Simulation summary

compound & space group & case & method & remark & result \\
\hline
Sc$_2$Cu$_2$Bi & P4/mbm & - & MACE-MPA-0 (machine-learned potential) & - & Hill-averaged shear modulus G$_H$ 31.35 GPa; VRH-averaged elastic modulus E 82.60 GPa; elastic stiffness constant C$_{11}$ 122.0 GPa; elastic stiffness constant C$_{12}$ 46.60 GPa; elastic stiffness constant C$_{13}$ 61.50 GPa; elastic stiffness constant C$_{33}$ 96.07 GPa \\
TiPt$_4$Pd$_3$Si$_8$ & Pm & neutral silicon-on-platinum antisite (SiPt) (site 4 of 4), 32 atoms/cell & optPBE-vdW & - & DOS within ~0.4 eV of E$_F$ 0.394 states/eV per atom \\
La$_3$Ni$_4$Ga$_2$ & C2/m & - & PBEsol & - & Ga–neighbour distance averaged over the 5 closest atoms 2.465 Å \\
(110)-oriented Y$_4$ZnAl surface & P4/mmm & 9.9 Å slab & r2SCAN & - & surface formation energy 1.05 J/m² \\
MnFeGa$_2$ & P4/mmm & neutral iron-on-manganese antisite (FeMn), 32 atoms/cell & PBEsol & - & DOS within ~0.4 eV of E$_F$ 0.762 states/eV per atom; degree of spin polarisation around E$_F$ -54.98 %; total magnetic moment per cell 33.1 μ_B; maximum atom-resolved spin moment 2.498 μ_B \\
fluorite-type CoSi2 & Fm-3m & Na substituting for Si, 1 in 16 & PBEsol & - & energy of substitution 3.52 eV \\
UAgCu$_4$ & F$\bar{4}$3m & zirconium-on-uranium substitution (ZrU), 1 out of 4 & SevenNet-l3i5 (machine-learned potential) & not the ground state & energy of substitution -1.47 eV \\
Nb2Mo4IrAl & Pm & neutral Nb-on-Ir antisite, 32-atom cell & r2SCAN & - & mean radial shift ⟨Δr⟩ of the defect's first neighbours (negative if inward) 0.029 Å; displacement d$_{max}$ of the most displaced host atom 0.089 Å \\
D022 NbAl$_3$ & I4/mmm & platinum-on-niobium substitution (PtNb), 1 out of 9 & SCAN+rVV10 & - & DOS within ~0.4 eV of E$_F$ 0.169 states/eV per atom \\
Ti$_5$Co$_3$ & P4/mmm & palladium-on-cobalt substitution (PdCo) (13-fold site), 1 out of 12 & PBEsol & - & DOS within ~0.4 eV of E$_F$ 0.990 states/eV per atom; degree of spin polarisation around E$_F$ 0.33 %; total magnetic moment per cell 2.284 μ_B; maximum atom-resolved spin moment 0.467 μ_B \\
(100)-oriented In$_4$GaP$_4$As surface & I$\bar{4}$m2 & 4.1 Å slab & vdW-DF2 & doubtful: it includes the strain energy of another functional's geometry & surface formation energy 0.47 J/m² \\
Pd2NiZn & Fm-3m & neutral Ni-on-Pd antisite, 32-atom cell & r2SCAN+rVV10 & doubtful: the cells may be in different spin or electronic states, so their differences needn't come from the stated change & DOS within ~0.4 eV of E$_F$ 0.645 states/eV per atom; degree of spin polarisation around E$_F$ -63.72 %; total magnetic moment per cell 7.784 μ_B; maximum atom-resolved spin moment 0.942 μ_B \\
BaCaAg$_2$As$_2$ & P$\bar{3}$m1 & - & HSE06 & - & formation energy per atom -0.89 eV atom⁻¹ \\
CdZn4O5 & Imm2 & As substituting for O (next to 2 Cd and 2 Zn), 1 in 15 & MGGAC & - & calculated maximum bandgap in the neighbourhood of the Fermi energy 0.514 eV; calculated ε(lowest unoccupied) − ε(highest occupied) 0.514 eV \\
YB$_6$ & Pm$\bar{3}$m & potassium-on-yttrium substitution (KY), 1 out of 4 & r2SCAN & - & lattice parameter a 4.114 Å; average of the 24 shortest interatomic distances from the doping site 3.018 Å; atomic volume change ΔΩ/Ω$_0$ 1.782 % \\
(101)-oriented D1a MoNi$_4$ surface & - & 11.9 Å slab & WC & doubtful: it includes the strain energy of another functional's geometry & surface formation energy 3.05 J/m² \\